{"formula": "TiTcNiAl", "sg": "F-43m", "xc": "PBEsol+DMFT", "largest lasting moment of a d shell in the paramagnet [μB]": 0.058, "largest instantaneous moment of a d shell [μB]": 1.582}
{"formula": "Mg8TiSi3O16", "sg": "Pm", "xc": "HSE06 hybrid DFT", "onset of strong absorption (10 per μm) [eV]": 6.982, "reflectance at 589 nm [%]": 6.080, "refractive index at 589 nm": 1.655, "extinction coefficient at 589 nm": 0.000, "refractive index at 193 nm": 1.915, "extinction coefficient at 193 nm": 0.000}
{"formula": "Ag3Mn3VS8", "sg": "R-3m", "case": "biaxially strained by +0.75% in the (0001) plane", "xc": "SevenNet-l3i5 (machine-learned potential)", "volume [Å³ per atom]": 19}
{"formula": "AlAsO4 (aluminum arsenate)", "sg": "C2221", "case": "biaxially strained by -2% in the (001) plane", "xc": "SevenNet-l3i5 (machine-learned potential)", "energy relative to the unstrained cell [meV/atom]": 1.763, "mean in-plane stress, positive in tension [GPa]": -0.880}
{"formula": "Nb3VCr2Co2", "sg": "Pmm2", "xc": "HSE12s", "density of states within about 0.4 eV of the Fermi level [states/eV per atom]": 0.484}
{"formula": "C4H8N3O4P", "sg": "P1", "case": "pressure: 3 GPa", "xc": "HSE06+BSE", "binding energy of the lowest direct exciton [eV]": 1.419, "energy of the lowest bright exciton [eV]": 3.209, "refractive index at 589 nm with excitons": 1.911}
{"formula": "L21 Ni2CuSn", "case": "+1.5% uniaxial deformation along [001]", "xc": "DFT-LDA", "density of states within about 0.2 eV of the Fermi level [states/eV per atom]": 0.541, "mean Fermi velocity [10⁵ m/s]": 6.221}
{"formula": "TaMo3S8", "sg": "Imm2", "case": "fixed TaMo3Se8 cell", "xc": "rev-vdW-DF2", "density of states within about 0.4 eV of the Fermi level [states/eV per atom]": 0.278}
{"formula": "HfZr2Pt4Ge2Si2", "sg": "Immm", "xc": "HSEsol", "density of states within about 0.4 eV of the Fermi level [states/eV per atom]": 0.185}
{"formula": "CoNiV2As4", "sg": "P-3m1", "xc": "PBEsol+DMFT", "computed band gap [eV]": 0.0}
{"formula": "MnPd8", "sg": "I4/mmm", "case": "-1.5% biaxial strain in the (110) plane", "xc": "HLE17", "density of states within about 0.2 eV of the Fermi level [states/eV per atom]": 0.897, "spin polarisation near the Fermi level [%]": -36.40, "largest spin moment on one atom [μB]": 4.360}
{"formula": "LaAu", "sg": "Pnma", "xc": "HSE06 hybrid DFT", "computed band gap [eV]": 0.0}
{"formula": "Ni3Ir2Si5", "sg": "C2/m", "xc": "r2SCAN meta-GGA", "volume [Å³ per atom]": 12}
{"formula": "LaCe2Sn3Bi6", "sg": "C2/m", "xc": "r²SCAN+D3(BJ)", "density of states within about 0.4 eV of the Fermi level [states/eV per atom]": 1.348}
{"formula": "Au8Pb2Sb", "sg": "C2/m", "xc": "r2SCAN meta-GGA", "density of states within about 0.4 eV of the Fermi level [states/eV per atom]": 0.330}
{"formula": "C13H10N4S5", "sg": "C2", "xc": "rVV10", "formation energy [eV per atom]": 0.1}
{"formula": "CsSc5S8", "sg": "C2/m", "xc": "r2SCAN meta-GGA", "volume [Å³ per atom]": 23}
{"formula": "C4H5N3O2", "sg": "P1", "case": "-2% uniaxial deformation along [010]", "xc": "r²SCAN+D3(BJ)", "remark": "doubtful: it relaxed to a cell whose proportions differ from the given one's by over 8%", "mean electron effective mass [electron masses]": 2.54}
{"formula": "Hg2CdTe3", "sg": "P-3m1", "xc": "HISS", "computed band gap [eV]": 0.0}
{"formula": "Zn2TiTe4", "sg": "I-42m", "xc": "PET-OMAD-S (machine-learned potential)", "remark": "without LO-TO splitting", "highest zone-center phonon frequency [cm⁻¹]": 285}
{"formula": "Al7P6Sb", "sg": "Cm", "case": "+1.5% uniaxial strain along [010]", "xc": "HSE06 hybrid DFT", "computed band gap [eV]": 1.3}
{"formula": "ZnAl4As4Te", "sg": "R3m", "xc": "DFT (PBEsol)", "remark": "doubtful", "static dielectric constant": 12}
{"formula": "Sc4ZnCdGa2", "sg": "P4/mmm", "xc": "SevenNet-0 (machine-learned potential)", "remark": "without LO-TO splitting", "highest zone-center phonon frequency [cm⁻¹]": 171}
{"formula": "Mg2Co2Sn", "sg": "P4/mbm", "xc": "SevenNet-l3i5 (machine-learned potential)", "elastic constant C44 [GPa]": 35.65, "Poisson's ratio (Hill average)": 0.366, "longitudinal speed of sound in a polycrystal [km/s]": 4.316, "transverse speed of sound in a polycrystal [km/s]": 1.984, "elastic Debye temperature [K]": 261.7}